1. FeGaAl in Pmmm: r²SCAN + SOC magnetic anisotropy constant 0.013 MJ/m³, magnetic anisotropy energy 0.0038 meV per magnetic atom
2. Zn₃B₇O₁₃Cl in F-43c: DFT (r2SCAN) energy above hull 16 meV/atom, cohesive energy 5.93 eV/atom, density 3.93 g/cm³
3. YZn₂Al₃ in C2/m: DFT (r2SCAN) permittivity at 633 nm (ε1) -6.9, permittivity at 633 nm (ε2) 33
4. La₃YIn₂ in Pmc2₁: DFT (r2SCAN) electrons per atom (filled shells, In 5s) 1.2, band centre from the Fermi level (filled shells, In 5s) -5.34 eV, electrons per atom (filled shells, In 5p) 2.2, band centre from the Fermi level (filled shells, In 5p) -1.35 eV
5. ZnBeTe₂ in Pna2₁: r²SCAN+rVV10 shifted to the HSE06 gap onset of direct absorption at 1 per μm 3.42 eV, calculated onset above band gap 0.66 eV, onset of direct absorption at 10 per μm 3.86 eV, direct absorption at 589 nm 0.00 per μm, efficiency of an ideal solar cell 0.5 μm thick by direct absorption 1.5 %
6. Ca₂MnGaS₅ in Cmc2₁: r²SCAN shifted to the HSE06 gap refractive index at long wavelengths 2.61, electronic permittivity 6.82, refractive index at 589 nm 2.12, birefringence at long wavelengths 0.427, birefringence at 589 nm 0.611, onset of direct absorption at 1 per μm 1.42 eV
7. Sc2TiSnC in P4/mmm: DFT (r2SCAN) mean Bader charge (Sc) 1.53 e, mean Bader charge (Ti) 1.23 e, mean Bader charge (Sn) -1.95 e, mean Bader charge (C) -2.33 e
8. Cs₃Pu₂ZrTe₆ in C2/m: r²SCAN+rVV10 energy above hull 17 meV/atom, cohesive energy 3.93 eV/atom, density 6.21 g/cm³, formation energy with spin-orbit coupling -1.344 eV/atom